First-principles data

| formula | system | functional | remark | result |
|---|---|---|---|---|
| gaseous MoO2(acac) | name: (acetylacetonato)dioxomolybdenum | binary-encounter-Bethe (BEB) theory on G0W0 levels//ωB97X-D3(BJ) | not checked against measurements | total electron impact ionisation cross-section at 8 eV 0.0164 Å²; total electron impact ionisation cross-section at 10 eV 0.182 Å²; total electron impact ionisation cross-section at 12 eV 0.799 Å²; total electron impact ionisation cross-section at 15 eV 2.68 Å²; total electron impact ionisation cross-section at 20 eV 7.24 Å²; total electron impact ionisation cross-section at 30 eV 14.3 Å² |
| gaseous Ru(acac)(cod) | name: (acetylacetonato)(1,5-cyclooctadiene)ruthenium | binary-encounter-Bethe (BEB) theory on Hartree-Fock orbitals with an ωB97M-V threshold | not checked against measurements | total electron impact ionisation cross-section at 8 eV 0.112 Å² |
| gaseous ZrF(OH)2 | name: fluorodihydroxozirconium | binary-encounter-Bethe (BEB) theory on G0W0 levels//ωB97X-D3(BJ) | not checked against measurements | total electron impact ionisation cross-section at 8 eV 0.198 Å²; total electron impact ionisation cross-section at 10 eV 0.544 Å²; total electron impact ionisation cross-section at 12 eV 0.830 Å²; total electron impact ionisation cross-section at 15 eV 1.84 Å²; total electron impact ionisation cross-section at 20 eV 3.84 Å²; total electron impact ionisation cross-section at 30 eV 6.60 Å² |